Relaxed structures from a DFT study of C on Si's site next to interstitial C in SiC (P63mc); 4H polytype, on the quasi-cubic site of Si

They can include metastable forms, forms that only their symmetry keeps from distorting, and reference structures, such as a clean host or a free molecule. Many lattices were held, and may come from another functional. Learned potentials proposed many of the starting structures, and made any amorphous part.

A supercell with the defect (82 C and 79 Si atoms, charge -1, net moment 1 μB), relaxed in HSE06:
161
Lattice="-6.1558 10.6622 0 7.6948 -2.6655 -10.0772 -12.3116 -5.3311 0" pbc="T T T"
Si -3.077 -0.008 -10.073
Si -7.689 2.675 -10.076
Si 1.523 2.686 -10.074
Si -4.632 2.639 -10.035
Si -1.528 2.647 -10.03
C -3.074 4.828 -9.597
C -6.154 -5.336 -8.189
C -3.07 -5.336 -8.19
C -7.699 -2.672 -8.189
C -4.617 -2.674 -8.189
C -1.532 -2.68 -8.191
C 1.533 -2.688 -8.212
C 4.632 -2.678 -8.208
C -9.247 0 -8.19
C -6.17 -0.02 -8.187
C -3.076 -0.018 -8.183
C 0.017 -0.025 -8.185
C 3.082 -0.008 -8.191
C -4.646 2.608 -8.157
C -1.508 2.607 -8.151
C -10.777 2.662 -8.188
C -7.699 2.66 -8.184
C 1.539 2.659 -8.183
C -6.126 5.312 -8.186
C -0.031 5.318 -8.185
C -3.075 5.069 -8.111
Si -3.075 6.986 -7.783
Si -4.616 -6.224 -7.558
Si -6.159 -3.563 -7.56
Si -3.074 -3.561 -7.562
Si 0.013 -3.57 -7.567
Si -7.709 -0.899 -7.562
Si -4.622 -0.9 -7.56
Si -1.529 -0.905 -7.562
Si 1.554 -0.924 -7.565
Si 4.616 -0.91 -7.562
Si -9.242 1.777 -7.559
Si 3.076 1.766 -7.56
Si -7.687 4.442 -7.56
Si 1.524 4.439 -7.564
Si -0.01 7.098 -7.563
Si -6.177 1.749 -7.548
Si 0.02 1.739 -7.543
Si -3.077 1.755 -7.545
Si -4.65 4.361 -7.493
Si -1.506 4.359 -7.49
C -7.689 -6.227 -5.658
C -9.235 -3.562 -5.665
C -6.159 -3.559 -5.665
C -3.08 -3.556 -5.666
C -10.774 -0.893 -5.663
C -7.701 -0.892 -5.668
C -4.621 -0.89 -5.668
C -1.537 -0.892 -5.667
C 1.548 -0.905 -5.667
C -12.311 1.769 -5.663
C -9.239 1.777 -5.661
C -6.169 1.776 -5.66
C -3.08 1.781 -5.656
C -10.775 4.443 -5.656
C -7.706 4.448 -5.654
C -6.156 7.1 -5.67
C -3.077 7.068 -5.742
C 0.01 1.76 -5.648
C -4.641 4.426 -5.62
C -1.52 4.42 -5.616
Si -6.161 0.006 -5.051
Si -3.077 0.006 -5.052
Si -3.079 5.328 -5.051
Si -4.595 7.968 -5.073
Si -1.56 7.972 -5.071
Si -6.15 -5.33 -5.021
Si -10.767 -2.67 -5.035
Si -7.698 -2.67 -5.047
Si -4.618 -2.67 -5.045
Si -1.533 -2.67 -5.049
Si -12.305 -0.003 -5.025
Si -9.236 0 -5.04
Si 0.01 -0.015 -5.038
Si 3.082 -0.009 -5.041
Si -10.779 2.665 -5.036
Si -7.702 2.671 -5.036
Si -4.626 2.659 -5.025
Si -1.53 2.651 -5.02
Si -9.246 5.34 -5.018
Si -6.166 5.333 -5.023
C -7.691 -2.662 -3.164
C -4.617 -2.649 -3.162
C -9.23 0.005 -3.15
C -6.156 0.029 -3.18
C -3.077 0.028 -3.18
C -13.854 2.667 -3.162
C -3.079 5.338 -3.151
C -7.698 8.002 -3.164
C -4.616 7.997 -3.162
C -9.227 -5.327 -3.148
C -10.763 -2.661 -3.143
C -12.304 0.006 -3.138
C 0.003 0 -3.149
C -10.774 2.671 -3.143
C -7.702 2.683 -3.148
C -4.62 2.68 -3.146
C -1.533 2.669 -3.138
C -12.292 5.349 -3.112
C -6.169 5.345 -3.137
C -9.258 5.355 -3.11
Si -6.15 -1.744 -2.565
Si -3.082 -1.744 -2.564
Si -10.768 -4.442 -2.519
Si -7.685 -4.435 -2.51
Si -12.302 -1.772 -2.514
Si -9.215 -1.772 -2.518
Si -13.851 0.894 -2.522
Si -10.766 0.893 -2.513
Si -7.692 0.905 -2.52
Si -4.616 0.909 -2.529
Si -1.536 0.896 -2.516
Si -15.392 3.555 -2.526
Si -12.314 3.559 -2.515
Si -9.24 3.569 -2.505
Si -6.16 3.569 -2.514
Si -3.075 3.564 -2.519
Si -7.708 6.235 -2.504
Si -4.619 6.227 -2.521
Si -6.164 8.886 -2.526
Si -10.774 6.284 -2.42
C -6.06 -1.676 -0.719
C -3.171 -1.67 -0.717
C -10.768 -4.441 -0.622
C -12.286 -1.769 -0.619
C -9.169 -1.779 -0.622
C -13.849 0.89 -0.624
C -10.761 0.884 -0.618
C -7.69 0.916 -0.63
C -1.534 0.919 -0.629
C -4.615 0.951 -0.644
C -12.316 3.542 -0.617
C -15.404 3.56 -0.624
C -9.239 3.554 -0.611
C -6.161 3.58 -0.619
C -3.068 3.574 -0.623
C -13.829 6.224 -0.614
C -7.721 6.236 -0.609
C -4.625 6.232 -0.622
C -6.214 8.89 -0.625
C -10.774 6.254 -0.429
C -4.616 -1.864 -0.114
Si -13.838 -2.655 -0.004
Si -10.738 -2.663 -0.004
Si -7.578 -2.65 -0.009
Si -12.304 0.002 -0.002
Si -9.206 0.002 -0.005
Si -6.123 0.026 -0.014
Si -3.103 0.033 -0.013
Si -0.018 0.009 -0.006
Si -13.864 2.661 -0.001
Si -7.693 2.669 0.001
Si -4.615 2.692 -0.007
Si -3.081 5.341 -0.003
Si -7.812 8.02 -0.008
Si -4.652 8.008 -0.005
